[r2SCAN+U] PmMnO3 (Pnma): nearest neighbours (Mn–O) = 1.92 Å, nearest neighbours (Pm–O) = 2.34 Å
[DFT (r2SCAN)] tetragonal Zn4PtSr2Ge3 (P-4m2, #115): states at Fermi level with spin-orbit coupling = 0.36 per eV per atom
[DFT (r2SCAN)] hexagonal OsZrGe (P-62m, #189): mean interband ε2 from 800 to 2500 nm = 24
[DFT (r2SCAN)] monoclinic Au11PdSr (C2/m, #12): quadrupole coupling size (Pd) = 80.0 MHz, highest NQR line (Pd) = 21.8 MHz